Computed values

Crystal	Symmetry	System	Method	Remark	Result
HfNb$_2$N$_3$	#187	H at the N position (H$_\text{N}$) (site 1 of 3), site fraction 1/24	DFT-HSE06	-	density of states within about 0.4 eV of the Fermi energy 0.225 states/eV per atom
Li$_7$Mn$_5$O$_{12}$	#10	Ru at the Mn position (Ru$_\text{Mn}$) (site 1 of 3), site fraction 1/10	DFT (LDA)	-	density of states within about 0.4 eV of the Fermi energy 0.298 states/eV per atom; spin polarization near E$_F$ -90.63 %; total spin magnetic moment of the cell 23 μB; highest spin magnetic moment among all atomic sites 2.341 μB
VPd$_9$Zn$_2$	#123	neutral Pd vacancy defect (Va$_\text{Pd}$) (site 3 of 4), supercell of 48 atoms	r2SCAN+SOC	-	density of states within about 0.4 eV of the Fermi energy 0.826 states/eV per atom
Y$_7$Co$_2$Te$_2$	#44	-	N12	-	density of states within about 0.4 eV of the Fermi energy 0.946 states/eV per atom
HfNi$_2$ZnAl$_4$	#139	neutral Hf vacancy defect (Vac$_\text{Hf}$), supercell of 32 atoms	HSEsol	-	density of states within about 0.4 eV of the Fermi energy 0.286 states/eV per atom
PtAgCu6	P4/mmm	neutral Pt-on-Ag antisite, 32-atom cell	DFT-PBEsol	-	density of states within about 0.4 eV of the Fermi energy 0.315 states/eV per atom
RbUCuS$_3$	#63	-	BEEF-vdW	-	density of states within about 0.4 eV of the Fermi energy 0.641 states/eV per atom; spin polarization near E$_F$ 99.62 %; highest spin magnetic moment among all atomic sites 2.054 μB
TiCuSn$_4$	#124	Zr at the Ti position (Zr$_\text{Ti}$), site fraction 1/4	DFT-PBEsol	-	density of states within about 0.4 eV of the Fermi energy 0.607 states/eV per atom
A15 V$_3$Pt	#223	Cr at the Pt position (Cr$_\text{Pt}$), site fraction 1/8	vdW-DF2	-	density of states within about 0.4 eV of the Fermi energy 1.252 states/eV per atom
Nb$_4$O$_5$	#137	Sn at the Nb position (Sn$_\text{Nb}$), site fraction 1/16	DFT-r2SCAN	doubtful: a missing or small moment may come from starting with too little spin, or none	density of states within about 0.4 eV of the Fermi energy 0.280 states/eV per atom
Ba$_2$Au$_4$ZnGe$_3$	#115	Sb at the Ge position (Sb$_\text{Ge}$) (4-fold site), 16.7% Sb-doped	optB88-vdW	-	density of states within about 0.4 eV of the Fermi energy 0.447 states/eV per atom
Ta2V3Co	R-3m	neutral N interstitial, 24-atom cell	HISS	-	density of states within about 0.4 eV of the Fermi energy 0.551 states/eV per atom
GdPd$_2$Ge$_2$	#69	-	HISS	-	density of states within about 0.4 eV of the Fermi energy 0.357 states/eV per atom; spin polarization near E$_F$ -6.52 %; highest spin magnetic moment among all atomic sites 7.132 μB
Zr$_3$Ti$_3$GaSb$_2$	#189	Pb at the Sb position (Pb$_\text{Sb}$), site fraction 1/6	MS0	-	density of states within about 0.4 eV of the Fermi energy 0.602 states/eV per atom
Ni$_{12}$P$_5$	#2	-	DFT-r2SCAN	-	density of states within about 0.4 eV of the Fermi energy 0.534 states/eV per atom
MgPt4Zn3	I4/mmm	-	DFT-HSE06	-	density of states within about 0.4 eV of the Fermi energy 0.187 states/eV per atom
Ti$_3$MoCo$_2$	#123	-	DFT-r2SCAN	-	density of states within about 0.4 eV of the Fermi energy 0.876 states/eV per atom
HfZrSeTe3	Cm	I substituting for Te (site 2 of 3), 1 in 18	HSE06+D3(BJ)	-	density of states within about 0.4 eV of the Fermi energy 0.217 states/eV per atom
Nb$_7$V	#139	Cr at the vanadium position (Cr$_\text{V}$), site fraction 1/4	DFT-HSE06	-	density of states within about 0.4 eV of the Fermi energy 1.174 states/eV per atom
ZrNiCuAl	#164	neutral Ni vacancy defect (Vac$_\text{Ni}$), supercell of 32 atoms	HISS	-	density of states within about 0.4 eV of the Fermi energy 0.384 states/eV per atom
A15 Nb$_3$Ge	-	Pt at the Ge position (Pt$_\text{Ge}$), site fraction 1/8	AM05	-	density of states within about 0.4 eV of the Fermi energy 1.024 states/eV per atom
In$_3$NSb$_2$	#119	-	v2-sregTM	-	density of states within about 0.4 eV of the Fermi energy 0.251 states/eV per atom
Y$_2$NiZn$_7$	#115	neutral native Zn interstitial (Zn$_\text{i}$), supercell of 30 atoms	DFT-HSE06	-	density of states within about 0.4 eV of the Fermi energy 0.431 states/eV per atom
L12 TiPt$_3$	#221	Zr at the Ti position (Zr$_\text{Ti}$), site fraction 1/8	DFT-PBEsol	-	density of states within about 0.4 eV of the Fermi energy 0.663 states/eV per atom
Ti2TaCo	P4/mmm	-	DFT-r2SCAN	-	density of states within about 0.4 eV of the Fermi energy 0.952 states/eV per atom
CaLa$_3$Se$_4$	#65	-	DFT-HSE06	-	density of states within about 0.4 eV of the Fermi energy 0.407 states/eV per atom
Ti5Ir3	P63/mcm	neutral N interstitial, 32-atom cell	DFT-PBEsol	-	density of states within about 0.4 eV of the Fermi energy 1.018 states/eV per atom
Cu$_{10}$Hg$_4$AlGa	#65	-	DFT-HSE06	-	density of states within about 0.4 eV of the Fermi energy 0.203 states/eV per atom
Y$_3$Pd$_2$Sn$_3$	#157	-	DFT (LDA)	-	density of states within about 0.4 eV of the Fermi energy 0.515 states/eV per atom
antiperovskite Ti$_3$AlC	-	Mg at the Al position (Mg$_\text{Al}$), site fraction 1/8	DFT-PBEsol	-	density of states within about 0.4 eV of the Fermi energy 0.636 states/eV per atom
Ni$_2$AuSn$_4$	#166	In at the Au position (In$_\text{Au}$), site fraction 1/4	DFT-HSE06	-	density of states within about 0.4 eV of the Fermi energy 0.316 states/eV per atom
ZrTi3Pd12	P4/mmm	neutral Pd vacancy (site 4 of 5), 32-atom cell	r2SCAN+SOC	doubtful: the average over energy may be far from the value at the Fermi level itself, and can even change the other way	density of states within about 0.4 eV of the Fermi energy 0.768 states/eV per atom